Calculated properties

- the gas-phase reaction Ru(cyclo[CHCHCHCHN])(EtCp) + Si(O)(OSiH3)3 → Ru(cyclo[C(CHCH3)CHCHCHCH])(cyclo[CHCHCHCHN]) + Si(OH)(OSiH3)3, second reactant: a molecular model of a non-bridging oxygen, which is an Si-O radical; surface modeled: silica: PBE0-D3(BJ)//ωB97X-D3(BJ) (remark: not checked against measurements) enthalpy change from reactants to products at 298 K -130.8 kJ mol⁻¹
- gas-phase conversion of PtCl2(CO)2 to Pt(OOH)Cl(CO)2 via protonolysis by H2O2 with release of HCl: CCSD(T)//ωB97X-D3(BJ) (remark: the same calculation in ωB97M-V missed its lab check on transition metals' reaction enthalpies) enthalpy change from reactants to products at 298 K 55.6 kJ mol⁻¹
- the gas-phase oxidative addition RhCl(CO)2 + PH3 → RhH(PH2)Cl(CO)2: PW6B95-D3(BJ)//ωB97X-D3(BJ) (remark: the same calculation in ωB97M-V missed its lab check on transition metals' reaction enthalpies; a species has a lower, rearranged form; the bond is only partly broken in the product) enthalpy change from reactants to products at 298 K -44.2 kJ mol⁻¹
- the gas-phase protolysis IrF6 + (CH3)2NNH2 → Ir(CH3N(CH3)NH)F5 + HF: ωB97M-V//ωB97X-D3(BJ) (remark: this method missed its lab check on transition metals' reaction enthalpies; spin-contaminated; strong spin-orbit coupling is left out) enthalpy change from reactants to products at 298 K -259.7 kJ mol⁻¹, reaction Gibbs energy ΔrG at 100 °C and 1 bar -260.2 kJ mol⁻¹, reaction Gibbs energy ΔrG at 200 °C and 1 bar -259.7 kJ mol⁻¹, reaction Gibbs energy ΔrG at 300 °C and 1 bar -259.3 kJ mol⁻¹, reaction Gibbs energy ΔrG at 400 °C and 1 bar -258.9 kJ mol⁻¹
- the gas-phase ligand exchange SiH2I2 + Al(C2H5)3 → SiH2ICH2CH3 + Al(C2H5)2I: r2SCAN-D4//ωB97X-D3(BJ) (remark: not checked against measurements) enthalpy change from reactants to products at 298 K -102.2 kJ mol⁻¹
- the gas-phase protolysis SiH2Cl2 + CH3SH → SiHCl2SCH3 + H2: r2SCAN-D4//ωB97X-D3(BJ) enthalpy change from reactants to products at 298 K -59.9 kJ mol⁻¹
- gas-phase conversion of WF6 to W(CH3S)F5 via protonolysis by CH3SH with release of HF: r2SCAN-D4//ωB97X-D3(BJ) (remark: the same calculation in ωB97M-V missed its lab check on transition metals' reaction enthalpies) enthalpy change from reactants to products at 298 K 65.2 kJ mol⁻¹
- gas-phase oxidative addition CoCp(CO) + HBr → CoHCpBr(CO): PW6B95-D3(BJ)//ωB97X-D3(BJ) (remark: the same calculation in ωB97M-V missed its lab check on transition metals' reaction enthalpies; a species has a lower, rearranged form) enthalpy change from reactants to products at 298 K -64.3 kJ mol⁻¹
- the gas-phase protolysis In(CH3)3 + CH3SH → In(CH3S)(CH3)2 + CH4: ωB97M-V//ωB97X-D3(BJ) enthalpy change from reactants to products at 298 K -113.4 kJ mol⁻¹, reaction Gibbs energy ΔrG at 100 °C and 1 bar -102.3 kJ mol⁻¹, reaction Gibbs energy ΔrG at 200 °C and 1 bar -98.9 kJ mol⁻¹, reaction Gibbs energy ΔrG at 300 °C and 1 bar -95.4 kJ mol⁻¹, reaction Gibbs energy ΔrG at 400 °C and 1 bar -91.8 kJ mol⁻¹
- the gas-phase reaction HfCpCl3 + HOSiH2OSiH2OH → Hf(OSiH2OSiH2OH)CpCl2 + HCl, second reactant: a molecular model of a pair of neighbouring silanols; surface modeled: silica: PW6B95-D3(BJ)//ωB97X-D3(BJ) (remark: not checked against measurements; the new group bends back onto the metal, which a surface may not allow) enthalpy change from reactants to products at 298 K -23.7 kJ mol⁻¹
- the gas-phase insertion VOCl3 + SiCl2 → VO(SiCl3)Cl2: CCSD(T)//ωB97X-D3(BJ) (remark: the same calculation in ωB97M-V missed its lab check on transition metals' reaction enthalpies; a species has a lower, rearranged form) enthalpy change from reactants to products at 298 K -130.8 kJ mol⁻¹
- gas-phase conversion of VCl4 to V(OOH)Cl3 via protonolysis by H2O2 with release of HCl: PBE0-D3(BJ)//ωB97X-D3(BJ) (remark: the same calculation in ωB97M-V missed its lab check on transition metals' reaction enthalpies) enthalpy change from reactants to products at 298 K -14.2 kJ mol⁻¹
- gas-phase ligand exchange between TiH3Br and AlH3 to form TiH4 and AlH2Br: PBE0-D3(BJ)//ωB97X-D3(BJ) (remark: not checked against measurements) enthalpy change from reactants to products at 298 K 51.2 kJ mol⁻¹
- the gas-phase silylation MoHCp(CO)3 + Si2H6 → Mo(SiH3)Cp(CO)3 + SiH4: ωB97M-V//ωB97X-D3(BJ) (remark: not checked against measurements) enthalpy change from reactants to products at 298 K -43.9 kJ mol⁻¹, reaction Gibbs energy ΔrG at 100 °C and 1 bar -33.5 kJ mol⁻¹, reaction Gibbs energy ΔrG at 200 °C and 1 bar -30.5 kJ mol⁻¹, reaction Gibbs energy ΔrG at 300 °C and 1 bar -27.4 kJ mol⁻¹, reaction Gibbs energy ΔrG at 400 °C and 1 bar -24.2 kJ mol⁻¹
- gas-phase conversion of Zr(OH)3Cl to Zr(OH)4 via protonolysis by H2O with release of HCl: r2SCAN-D4//ωB97X-D3(BJ) (remark: the same calculation in ωB97M-V missed its lab check on transition metals' reaction enthalpies) enthalpy change from reactants to products at 298 K 43.0 kJ mol⁻¹
- gas-phase conversion of Ta(CH3)3Cl2 to Ta(CH3)2Cl3 via protonolysis by HCl with release of CH4: r2SCAN-D4//ωB97X-D3(BJ) (remark: the same calculation in ωB97M-V missed its lab check on transition metals' reaction enthalpies) enthalpy change from reactants to products at 298 K -161.0 kJ mol⁻¹
- gas-phase conversion of WCl5 to W(CH3CH2O)Cl4 via protonolysis by CH3CH2OH with release of HCl: ωB97M-V//ωB97X-D3(BJ) (remark: this method missed its lab check on transition metals' reaction enthalpies; strong spin-orbit coupling is left out) enthalpy change from reactants to products at 298 K -56.2 kJ mol⁻¹, reaction Gibbs energy ΔrG at 100 °C and 1 bar -51.5 kJ mol⁻¹, reaction Gibbs energy ΔrG at 200 °C and 1 bar -49.8 kJ mol⁻¹, reaction Gibbs energy ΔrG at 300 °C and 1 bar -48.2 kJ mol⁻¹, reaction Gibbs energy ΔrG at 400 °C and 1 bar -46.6 kJ mol⁻¹
- gas-phase abstraction reaction Rh(C5H4C2H5)(CO)2 + CH3 → Rh(cyclo[C(CHCH3)CHCHCHCH])(CO)2 + CH4: ωB97M-V//ωB97X-D3(BJ) (remark: this method missed its lab check on transition metals' reaction enthalpies) enthalpy change from reactants to products at 298 K -69.3 kJ mol⁻¹, reaction Gibbs energy ΔrG at 100 °C and 1 bar -69.5 kJ mol⁻¹, reaction Gibbs energy ΔrG at 200 °C and 1 bar -69.2 kJ mol⁻¹, reaction Gibbs energy ΔrG at 300 °C and 1 bar -68.8 kJ mol⁻¹, reaction Gibbs energy ΔrG at 400 °C and 1 bar -68.4 kJ mol⁻¹
- gas-phase reaction between GaF3 and SiCl3 yielding GaF2 and SiCl3F by abstraction: r2SCAN-D4//ωB97X-D3(BJ) enthalpy change from reactants to products at 298 K -127.1 kJ mol⁻¹
- the gas-phase oxidative addition IrCp(CO) + GeH4 → IrH(GeH3)Cp(CO): ωB97M-V//ωB97X-D3(BJ) (remark: this method missed its lab check on transition metals' reaction enthalpies; strong spin-orbit coupling is left out) enthalpy change from reactants to products at 298 K -289.4 kJ mol⁻¹, reaction Gibbs energy ΔrG at 100 °C and 1 bar -230.1 kJ mol⁻¹, reaction Gibbs energy ΔrG at 200 °C and 1 bar -213.7 kJ mol⁻¹, reaction Gibbs energy ΔrG at 300 °C and 1 bar -197.4 kJ mol⁻¹, reaction Gibbs energy ΔrG at 400 °C and 1 bar -181.2 kJ mol⁻¹
- gas-phase conversion of Ta(CH3)3Cl2 to Ta(CH3)2Cl2I via protonolysis by HI with release of CH4: PBE0-D3(BJ)//ωB97X-D3(BJ) (remark: the same calculation in ωB97M-V missed its lab check on transition metals' reaction enthalpies) enthalpy change from reactants to products at 298 K -141.6 kJ mol⁻¹
- gas-phase ligand exchange between MoO2Br2 and TiCl4 to form MoO2BrCl and TiBrCl3: PW6B95-D3(BJ)//ωB97X-D3(BJ) (remark: not checked against measurements) enthalpy change from reactants to products at 298 K 4.4 kJ mol⁻¹
- gas-phase ligand exchange between PtF6 and SiH2Cl2 to form PtClF5 and SiH2ClF: r2SCAN-D4//ωB97X-D3(BJ) (remark: not checked against measurements; strong spin-orbit coupling is left out) enthalpy change from reactants to products at 298 K -116.1 kJ mol⁻¹
- HfF4 + CH3CH(CH3)OH → Hf(CH3CH(CH3)O)F3 + HF (protonolysis, gas phase): PBE0-D3(BJ)//ωB97X-D3(BJ) (remark: the same calculation in ωB97M-V missed its lab check on transition metals' reaction enthalpies) enthalpy change from reactants to products at 298 K 25.0 kJ mol⁻¹
- gas-phase abstraction SiH(N(CH3)2)3 + OH → SiH(N(CH2)(CH3))(N(CH3)2)2 + H2O: PW6B95-D3(BJ)//ωB97X-D3(BJ) enthalpy change from reactants to products at 298 K -113.0 kJ mol⁻¹
- gas-phase conversion of BBr3 to BBr2NHN(CH3)2 via protonolysis by (CH3)2NNH2 with release of HBr: r2SCAN-D4//ωB97X-D3(BJ) enthalpy change from reactants to products at 298 K -69.5 kJ mol⁻¹
- gas-phase conversion of SiCl4 to SiCl3NHN(CH3)2 via protonolysis by (CH3)2NNH2 with release of HCl: CCSD(T)//ωB97X-D3(BJ) enthalpy change from reactants to products at 298 K 4.6 kJ mol⁻¹
- gas-phase reaction CH2CCHCHCHCCH → CH2CCCHCHCCH + H: RPBE//PBE0-D3(BJ) (remark: not checked against measurements) molar enthalpy of reaction at 298 K 317.5 kJ mol⁻¹
- gas-phase protonolysis Rh(hfac)(CO)2 + HCOOH → Rh(HCOO)(CO)2 + Hhfac, Hhfac: hexafluoroacetylacetone (enol), hfac: hexafluoroacetylacetonate: PBE0-D3(BJ)//ωB97X-D3(BJ) (remark: the same calculation in ωB97M-V missed its lab check on transition metals' reaction enthalpies) enthalpy change from reactants to products at 298 K 52.0 kJ mol⁻¹
- the gas-phase protolysis BCl3 + PH3 → BCl2PH2 + HCl: PBE0-D3(BJ)//ωB97X-D3(BJ) enthalpy change from reactants to products at 298 K 54.5 kJ mol⁻¹
- gas-phase reaction between YCl3 and SiCl2 yielding the insertion product Y(SiCl3)Cl2: PBE0-D3(BJ)//ωB97X-D3(BJ) (remark: the same calculation in ωB97M-V missed its lab check on transition metals' reaction enthalpies; a species has a lower isomer; the bond is only partly broken in the product) enthalpy change from reactants to products at 298 K -96.4 kJ mol⁻¹
- the gas-phase silylation ReF6 + Si2Cl6 → Re(SiCl3)F5 + SiCl3F: ωB97M-V//ωB97X-D3(BJ) (remark: not checked against measurements; strong spin-orbit coupling is left out) enthalpy change from reactants to products at 298 K -89.4 kJ mol⁻¹, reaction Gibbs energy ΔrG at 100 °C and 1 bar -96.9 kJ mol⁻¹, reaction Gibbs energy ΔrG at 200 °C and 1 bar -99.2 kJ mol⁻¹, reaction Gibbs energy ΔrG at 300 °C and 1 bar -101.4 kJ mol⁻¹, reaction Gibbs energy ΔrG at 400 °C and 1 bar -103.7 kJ mol⁻¹